compound & symmetry & theory & result \\
\hline
C$_{17}$H$_{16}$ClN$_2$O$_2$P & P$\bar{1}$, triclinic & r²SCAN+rVV10 & average C Bader charge 0.00 e; average H Bader charge 0.16 e; average P Bader charge 3.49 e; average O Bader charge -1.54 e; average N Bader charge -1.37 e; average Cl Bader charge -0.23 e \\
BMn$_2$O$_4$ & P2$_1$/c, monoclinic & r²SCAN+U & electron DOS effective mass 13 m₀; conduction-band effective DOS at 300 K 1.1e+21 cm⁻³; splitting between the lowest CB and the next like-spin CB 0.00 eV; hole effective mass m$_h$* 7.5 m₀; density of states effective mass of holes 10 m₀; effective density of states in the valence band at 300 K 7.9e+20 cm⁻³ \\
O$_6$PdSr$_2$Y & P2$_1$/c, monoclinic & DFT-r2SCAN & ρλ product along the least favorable axis 50.4 ×10⁻¹⁶ Ω m²; transport spin polarization -100 % \\
MnPdPtZn & I$\bar{4}$m2, tetragonal & DFT-r2SCAN & formation enthalpy -0.65 eV per atom \\
Cs$_2$Mg$_3$S$_4$ & Ibam, orthorhombic & r²SCAN+rVV10 & average volume per atom 27.6 Å3/atom \\
BiO$_{10}$V$_5$ & P1, triclinic & r²SCAN+U & formation enthalpy -2.34 eV per atom \\
Au$_2$Ba$_3$Sn$_2$ & C2/m, monoclinic & DFT-r2SCAN & ρλ product along the least favorable axis 113 ×10⁻¹⁶ Ω m² \\
norrishite (K$_{0.5}$Li$_{0.5}$MnSi$_2$O$_6$) & - & DFT-HSE06 & theoretical smallest direct gap 4.34 eV \\